Simulation summary

Compound	Theory	Remark	φ_Bn [eV]	φ_Bp [eV]
YAs on CdSe(10-10)	r2SCAN with HSE06 band edges	this method failed a lab check: a barrier's change between two contacts on one III–V crystal; this method failed a lab check: a barrier's change between two nitrides or other such compounds on Si or Ge	-0.229	1.64
film of tetragonal TiAlN2(001) [rock salt (100)] on cubic Mg2Ge(110)	r2SCAN+rVV10 with HSE06 band edges	this method failed a lab check: a barrier's change between two metals on one substrate	0.0654	0.356
film of face-centered cubic Au(111) on antifluorite K2S(111)	r2SCAN+rVV10 with HSE06 band edges	this method failed a lab check: a barrier's change between two metals on one substrate	2.72	0.639
film of trigonal Ti6O(10-10) on tetragonal K2PdCl4(001)	r2SCAN+rVV10 with HSE06 band edges	this method failed a lab check: a barrier's change between two metals on one substrate	0.190	2.86
Lu/AlSb(110) metal-semiconductor junction	r2SCAN with HSE06 band edges	this method failed a lab check: a barrier's change between two contacts on one III–V crystal; this method failed a lab check: a barrier's change between two nitrides or other such compounds on Si or Ge	0.667	0.904
Fm-3m Al(110) on Cmc21 ZrGeTe4(010)	r2SCAN+rVV10 with HSE06 band edges	this method failed a lab check: a barrier's change between two metals on one substrate	0.562	0.0762
Ba/AlP(001) metal-semiconductor junction	r2SCAN with HSE06 band edges	this method failed a lab check: a barrier's change between two contacts on one III–V crystal; this method failed a lab check: a barrier's change between two nitrides or other such compounds on Si or Ge	0.662	1.60
1L arsenene on a Ga(010) electrode	r2SCAN+rVV10 with HSE06 band edges	the sheet didn't stay whole; this method failed a lab check: a barrier's change between two contacts, against spectra	0.718	1.39